First-principles data

Zr6CI12 (R-3, No. 148); r2SCAN+rVV10; stiffness matrix element C15 0.7 GPa
Ca2Cu2In (Immm); DFT (r2SCAN); ρλ along the worst axis 35.3 ×10⁻¹⁶ Ω m²